DFT results

Compound	Space group	Theory	Theoretical smallest direct gap [eV]
BaCa3S4	Cmmm	MS-PBEl	2.799